compound; symmetry; method; result
Sr3Au4In2Ga2; P-3m1; r²SCAN; formation enthalpy -0.63 eV/atom
GaPt3Y4; Pmm2, No. 25; r²SCAN; volume 22.5 Å³ per atom
EuH2; Pnma, No. 62; r²SCAN; "Eu 5d electron count per atom (filled states) 1.4; barycentre of the filled part of the Eu 5d band referenced to the valence band edge Ev -4.03 eV; Eu 4f electron count per atom (filled states) 6.9; barycentre of the filled part of the Eu 4f band referenced to the valence band edge Ev -0.20 eV; H 1s electron count per atom (filled states) 1.1; barycentre of the filled part of the H 1s band referenced to the valence band edge Ev -4.18 eV"
Ga2HfPd; Pnma, No. 62; r²SCAN; "interband contribution to ε2 at 3 eV 17; interband contribution to ε2 at 5 eV 11"
Ca2Ni7P4; Pmn21, No. 31; r²SCAN; "ratio of absorption cross-section to particle volume for a small sphere suspended in water at wavelengths of 400 to 700 nm 23 μm²/μm³; ratio of absorption cross-section to particle volume for a small sphere suspended in water at wavelengths of 700 to 1350 nm 6.0 μm²/μm³"
BrCl3PuRb; C2/m, No. 12; r2SCAN+U; saturation magnetization 0.30 T
AuInMg; F-43m, No. 216; r²SCAN; mean imaginary dielectric constant ε₂ due to interband transitions at wavelengths of 800 to 2500 nm 26
Mg14FeSb; P-6m2; r²SCAN; "saturation magnetization 0.098 T; spin polarization at EF -8 %"